First-principles data

Q: What does rev-vdW-DF2 give for Ga4SbAs3 (space group Cm) (remark: doubtful: it includes the strain energy of another functional's geometry)?
A: The mixing energy relative to GaAs and GaSb in the P63mc structure is 24.69 meV/atom.